Computed values

We ran RPBE//r2SCAN+rVV10 on the reaction O-SnCl3* + H2O → O-SnCl2(OH)* + HCl (co-reactant's ligand exchange; following O-H* + SnCl4 → O-SnCl3* + HCl; the grafted Sn is bonded to one O and one OH of the surface) on hydroxylated wurtzite ZnO(0001), with 5.6 bridging OH per nm² (1.08 nm² cell) (remark: not checked against measurements; the polar slab has an unscreened field) and found that its adsorption energy before reaction (negative if bound) is -0.80 eV, its reaction energy (from the separated reactants to the separated products) is 0.49 eV, its reaction energy (from the separated reactants to the separated products, at the best site found) is 0.05 eV, its reaction energy (from the separated reactants to the adsorbed products, before desorption) is 0.23 eV and its desorption energy of the gaseous product is 0.26 eV.
We ran HISS on Ga-site Pd in monoclinic Ga₂O₃ (Ga site in a shell of 6 O, mean radius 2.00 Å, charge states +1 and 0 with net moments of 0 μB and 1 μB respectively) and found that its mass-weighted displacement ΔQ between the charge states (+1/0) is 2.00 amu^½ Å and its largest displacement of an atom between the charge states (+1/0) is 0.23 Å.
When interstitial Au in Ta3N5 (space group Cmcm) is calculated with r2SCAN with HSE06 band edges (remark: a lower state may be missing; spin-orbit coupling matters here, and is left out; less sure for a partly filled d or f shell), the transition level above valence band (+3/+1) is 0.68 eV and the transition level below conduction band (+3/+1) is 1.59 eV.
When atomic H adsorbed on Al-terminated θ-CuAl2(001) precovered with 19.2 H per nm² (1.46 nm² surface supercell) is calculated with rev-vdW-DF2 (remark: this method missed its lab check on clean surfaces), the formation energy (against H2(g)) is -0.09 eV and the change in adsorption energy from the clean surface (positive if weaker) is 0.00 eV.
We ran RPBE on Pd impurity at the (112̄1) symmetric tilt boundary with [11̄00] tilt axis in hexagonal close-packed Ru (solute coverage of one atom per 0.84 nm²) (remark: the same calculation in r2SCAN missed its lab check) and found that its segregation energy from a substitutional site in bulk Ru (negative if bound) (most stable site) is -0.25 eV.
When an ordered monolayer of the sulfonic acid C8H18O3S (R-SO3H → RSO3* + H*, R = octyl, H* on a surface anion) on clean rutile TiO₂(110) (molecules packed at 3.49 per nm², 2 to a cell) is calculated with rev-vdW-DF2 (remark: sensitive to the slab's thickness), the number of gauche bonds in the tails is 0 per cell, the mean number of bonds to the surface is 1.5 per molecule and the mean bond length from the molecule's O to the surface's Ti is 2.05 Å.
When the gas-phase abstraction Ru(C2H5)Cp(CO)2 + Br → Ru(CH3CH)Cp(CO)2 + HBr is calculated with r2SCAN-D4//ωB97X-D3(BJ) (remark: the same calculation in ωB97M-V missed its lab check on transition metals' reaction enthalpies), the reaction enthalpy at 298 K is 17.4 kJ/mol.
We ran DD-r2SCAN + one-dimensional multiphonon theory with HSE06 coupling on Si-site Rh in 3C-SiC (spin-polarized, total moment 0 μB at charge state +1 and 1 μB at charge state 0) (remark: the carrier changes its orbital on the way; other routes probably dominate; such values missed their lab check badly, and real capture can be far faster) and found that its direct multiphonon capture cross-section at 300 K (hole capture at charge 0) is 2.2e-24 cm².
We ran transition-state theory on HSE06-D3(BJ)//r2SCAN+rVV10 on the etch step (*O)2SiF2 + Cl(g) → (*O)SiClF2 + *O• (Cl• breaking the Si-O back bond, from the Si side) on low quartz SiO₂(0001) with 9.7 F per square nanometre (surface unit cell of 1.44 nm²) (remark: this method missed its lab check on barriers; semilocal DFT tends to lower or remove radicals' barriers) and found that its log10 of the rate constant of crossing the barrier in s⁻¹ (from the adsorbed state, 25 °C) is -14.8 and its log10 of the rate constant of crossing the barrier in s⁻¹ (from the adsorbed state, 250 °C) is -3.2.
When the etch step *Ir + *OH + HF(g) → *Ir-F + H2O(g) (HF turning OH into H2O; once the site has reacted with 1 HF) on bare IrO2(110) (1.20 nm² cell) is calculated with rev-vdW-DF2//r2SCAN+rVV10 (remark: not checked against measurements; its electronic state is in doubt; the saddle covers only part of the step), the activation barrier (from the adsorbed state) is 0.14 eV and the transition-state energy (relative to the separated reactants) is -0.84 eV.
We ran RPBE on rescaled r2SCAN geometries on a single F atom inserted into amorphous TaN (mean across supercells, equilibrium occupancy θ = 0.5 at the most stable site, ideal F₂ gas) (remark: not checked against measurements; a most stable site has a host atom moved to another place, and a lower one may have been missed; a learned potential made the glass) and found that its log10 of the gas pressure in bar (25 °C) is -107.7, its log10 of the gas pressure in bar (100 °C) is -84.3 and its log10 of the gas pressure in bar (400 °C) is -43.1.
We ran r2SCAN ΔSCF on r2SCAN+rVV10 geometries on an N atom (bonded to 2 C and Si, and to Si of the surface; one of 2 alike) of intact adsorbed SiH(NMe2)3 on clean β-Si₃N₄(0001) surface (adsorbate coverage of 0.67 per nm²) (remark: its lab check passed, but had no case like this; the surface is metastable, as it has a lower form; at best metastable, as a reacted form is lower) and found that its core-level N 1s binding energy (from the vacuum level of the adsorbate-free surface, calibrated to one measured line) is 405.82 eV, its core-level N 1s binding-energy shift (relative to the substrate's own line) is 3.18 eV, its initial-state part of the N 1s shift (relative to the substrate's own line) is 3.02 eV and its final-state (screening) part of the N 1s shift (relative to the substrate's own line) is 0.16 eV.
When the recoil ejection of F from the surface of H-terminated Si(110) (one H per surface Si) after addition of 1.6 HF per nm² (outermost F coordinated to 1 Si of the surface, kicked straight out along the normal, lateral cell area 1.25 nm², 0 K) is calculated with r2SCAN molecular dynamics (remark: this method missed its lab check on differences between elements' cohesive energies; may be off, as the trajectory didn't conserve energy well; from the kinematics of one elastic head-on hit from behind, so not a sputtering threshold), the minimum He ion energy to give the threshold recoil is 8.92 eV, the minimum Ne ion energy to give the threshold recoil is 5.13 eV, the minimum Ar ion energy to give the threshold recoil is 5.87 eV, the minimum Kr ion energy to give the threshold recoil is 8.51 eV, the minimum Xe ion energy to give the threshold recoil is 11.6 eV and the minimum electron energy to give the threshold recoil is 42.6 keV.
We ran optB86b-vdW on r2SCAN geometries on Sb diffusion by exchange with a vacancy in Ta₂N (space group P3̄1m) (substitutional on the Ta site, paired with V_Ta) (remark: the same calculation in r2SCAN missed its lab check) and found that its activation energy of diffusion at a fixed vacancy concentration is 2.81 eV.
When COH* → CO* + H* on Al/Ru-terminated RuAl(110) is calculated with RPBE//rev-vdW-DF2 (remark: not checked against measurements), the reaction energy (each species adsorbed separately) is -1.18 eV.
When a vacant oxygen site near the boundary between amorphous SiO₂ and the (010) face of β-phase Ga₂O₃ (5.8 Å from interface 1 in a-SiO₂, coordinated by 2 Si) is calculated with HSE06 (remark: one site in one model; a metastable level; this method missed its lab check), the transition level above valence band of β-Ga2O3 (+1/0) is 1.74 eV, the transition level below conduction band of β-Ga2O3 (+1/0) is 2.45 eV, the transition level above valence band of amorphous SiO2 (+1/0) is 2.03 eV and the transition level below conduction band of amorphous SiO2 (+1/0) is 5.45 eV.
We ran optB86b-vdW on r2SCAN geometries on Ti diffusion by exchange with a vacancy in MoC (space group P6̄m2) (substitutional on the Mo site, paired with V_Mo) (remark: not checked against measurements; activation energies built on it missed their lab check) and found that its migration barrier (within the (001) plane) is 3.05 eV, its upper bound on the migration barrier (in all three dimensions) is 3.33 eV and its top of the highest hop in which the guest moves (above the lowest guest-vacancy pair) is 1.81 eV.
We ran HSE06 on r2SCAN geometries on an O atom (bonded to 1 In and 3 Zn; 3.30 Å from the defect) at an O vacancy holding one H (charge -1; as H on metal; the missing O was bonded to 1 In, 1 Ga and 2 Zn; nearest metals In at 1.7 Å, Zn at 2.1 Å, Zn at 2.2 Å, Ga at 2.6 Å and Ga at 3.5 Å) in amorphous In-Ga-Zn oxide (In:Ga:Zn = 1:1:2) (remark: such values missed their lab check; a learned potential made the glass; metals trap two of the electrons, and in HSE06 such forms are almost never as stable as charge +1) and found that its quadrupole coupling C_Q of ¹⁷O is -3.68 MHz.
We ran a mean-field microkinetic model on RPBE//rev-vdW-DF2 (worse than guessing on published processes) on thermal ALD of Pt on Pt(111) from Pt(CH3)2(CO)2, then CH3CH2I, then H2 (doses: 10 Pa for 2 s then 100 Pa for 10 s then 100 Pa for 10 s, with 5 s purges) (remark: this model missed its lab check; the model has no sink for the precursor's carbon, so any that stays limits growth; self-limited growth, with solid C favoured) and found that its net Pt growth per cycle (100 °C) is 1.3 atoms/nm² and its net Pt growth per cycle (200 °C) is 14 atoms/nm².
When an O atom (bonded to 1 In and 3 Ga; 3.96 Å from the defect) at interstitial H (charge +1; as a hydroxyl; nearest metals Ga at 2.3 Å, Ga at 2.6 Å, In at 2.6 Å, In at 3.0 Å and Ga at 3.0 Å) in amorphous In-Ga-Zn-O (In:Ga:Zn = 2:3:1) is calculated with r²SCAN (remark: such values missed their lab check; a learned potential made the glass), the quadrupole coupling C_Q of ¹⁷O is 2.36 MHz and the field-gradient asymmetry η is 0.33.
We ran optB88-vdW//rev-vdW-DF2 on the reaction AlH3(N(CH3)3)* → AlH2(N(CH3)3)* + H* on Rh(111) precovered with 2.5 Me-amd per nm² (1.57 nm² cell, Me-amd: N,N'-dimethylacetamidinate) (remark: the same calculation in rev-vdW-DF2 missed its lab check on clean surfaces' barriers; the clean surface's cell may differ in width) and found that its energy of the transition state less that on the clean surface, both relative to the gas is 0.76 eV.
We ran r2SCAN on HSE06 geometries on Al-site Ru in w-AlN (charge +2, spin 1/2, about Cs symmetry, nucleus: Ru with 4 N at 1.86 to 1.96 Å, part of the defect and with the most spin) and found that its net spin on the atom (in its Voronoi cell) is 0.643 electrons.
When an O atom (bonded to 2 Hf at 1.95 to 1.99 Å with an angle of 108°; 4.0 Å from the defect's centre; 0.8 Å into the amorphous HfO2 from the interface) at a Se vacancy with added 2 H (charge -1; spin moment 1 μB; 2.0 Å into the monolayer WSe2 from the interface) in a stack of amorphous HfO2 on monolayer WSe2 is calculated with PBEsol ΔSCF on HSE06+D3(BJ) geometries (remark: atoms' shifts narrowly missed their lab check; one small model of the interface; the mean of any spin-split line), the core-level O 1s binding-energy shift (relative to the same atom without the defect) is 0.09 eV.
When the reaction NH3(g) → NH2* + H* (dissociative adsorption; NH2 goes to the In atom and H to the N atom) at two bonded surface atoms (bare In and bare N) on clean InN(112̄0) surface (surface cell area 1.40 nm²) is calculated with r2SCAN+rVV10, the zero-point correction to the activation barrier (from the adsorbed state) is -0.16 eV, the zero-point correction to the transition-state energy (relative to the separated reactants) is -0.04 eV, the zero-point correction to the adsorption energy before reaction is 0.12 eV and the zero-point correction to the reaction energy (from the separated reactants to the product) is 0.05 eV.
We ran optB86b-vdW on r2SCAN geometries on Li migration by the vacancy mechanism in Ti (space group P63/mmc) (on Ti's site, paired with a vacancy of Ti) (remark: the same calculation in r2SCAN missed its lab check on differences between solutes; a structure wasn't relaxed in its final electronic state) and found that its activation energy of diffusion with equilibrium vacancies is 2.58 eV and its activation energy of diffusion at a fixed vacancy concentration is 0.40 eV.
We ran r2SCAN+rVV10//rev-vdW-DF2 on SiHCl₃ adsorbed on Si-terminated TaSi₂(101̄2) precovered with 15.7 F per nm² (1.53 nm² surface supercell) (remark: the same calculation in rev-vdW-DF2 missed its lab check on clean surfaces; the surface itself rearranges; the layer rearranges into a lower form than its reference; the layer has a lower arrangement that the search missed; the search may have missed a lower arrangement of the layer; may include a further rebuilding of the surface) and found that its adsorption energy (negative if bound) is -0.42 eV.
We ran r2SCAN+rVV10 on initially bare monoclinic ZrO2(-111), after replacing 6.8 O per nm² by 2 Br each (1.33 nm² cell) (remark: a rebuilt layer, which a real surface needn't reach) and found that its mean Bader charge before the modification (lifted surface Zr bonded to 6 Br of the added atoms) is 2.65 e and its mean Bader charge after the modification (lifted surface Zr bonded to 6 Br of the added atoms) is 2.23 e.
We ran LDA on Hf₀.₂₅Zr₀.₇₅O₂ (polar orthorhombic Pca2₁) doped with Al on 6.25% of the cation sublattice and charge-balanced by vacancies on 1.56% of O sites (zero external stress, one Zr₂₃Hf₇Al₂O₆₃ SQS supercell, one domain, index 1 for the long axis and 3 for the polar axis, pointing along P relative to fluorite) (remark: not checked against measurements) and found that its elastic constant C44 is 68 GPa, its elastic constant C55 is 53 GPa and its elastic constant C66 is 104 GPa.
When an O atom (bonded to 1 In and 2 Ga; to 1 In and 3 Ga without the defect; 3.29 Å from the defect) at an O vacancy (charge 0; the missing O was bonded to 3 Ga; nearest metals Ga at 1.9 Å, Ga at 2.2 Å, Ga at 2.4 Å, Ga at 2.6 Å and Ga at 3.9 Å) in indium gallium oxide (amorphous, 1 In per 5 Ga) is calculated with r²SCAN (remark: such values missed their lab check; a learned potential made the glass), the quadrupole coupling C_Q of ¹⁷O is 3.68 MHz and the field-gradient asymmetry η is 0.72.
We ran HSE06 on F on O's site next to Y on Hf's site in HfSiO4 (space group I41/amd) (charge +1, spin 1/2, about Cs symmetry, nucleus: O with 1 Si at 1.61 Å, 1 Y at 2.20 Å and 1 Hf at 2.23 Å, 2.98 Å from the atom with the most spin, mean of 2 alike) and found that its principal ¹⁷O hyperfine value (smallest in size) is 1.29 MHz, its principal ¹⁷O hyperfine value (middle in size) is 1.45 MHz, its principal ¹⁷O hyperfine value (largest in size) is -13.2 MHz and its core-polarization part of the isotropic ¹⁷O hyperfine coupling is 3.87 MHz.
When B on Ga's site at the threading edge (a-type) dislocation in GaN (space group P6₃mc) (Burgers vector 1/3⟨11-20⟩, line along [0001], glide plane (1-100), core structure: 8 ring, one defect per 10.4 Å of line) is calculated with r²SCAN (remark: this method missed its lab check in Si), the binding energy to the dislocation (positive if they attract, charge 0) is 3.69 eV.
We ran LC-ωPBE-D3(BJ)/SMD//B3LYP-D4 on the aqueous cleavage of the Si-H bond of Si-H at a corner of a ten-atom cage cut from silicon and capped with H, as on a (111) face (a cluster model of silicon) by HF2⁻ with NH4⁺ (direct reaction with 1 M pre-associated etchant without forming an adduct, 3 extra explicit solvent waters) (remark: this method missed its lab check) and found that its Gibbs energy barrier at 25 °C (largest rise from the reactants or any minimum reached first) is 136.1 kJ/mol and its log10 of the Eyring rate per bond in s⁻¹ (25 °C, 1 mol/L of preassociated etchant) is -11.0.